Calculated properties

Ti2NiPtCu2Al2 in P-4m2 was studied in r2SCAN, where its DOS at EF with SOC equals 0.41 per eV per atom and its cohesive energy Ec including the spin-orbit interaction equals 4.88 eV per atom.

Within r2SCAN, NiIrB in F-43m is found to have a DOS at EF with SOC of 0.60 per eV per atom and a cohesive energy Ec including the spin-orbit interaction of 5.95 eV per atom.

Within r2SCAN, IrPd2Sb6 in P-31m is found to have a DOS at EF with SOC of 0.38 per eV per atom.

Sc6PtCu5 in Cmmm was studied in r2SCAN, where its DOS at EF with SOC equals 0.59 per eV per atom and its cohesive energy Ec including the spin-orbit interaction equals 4.52 eV per atom.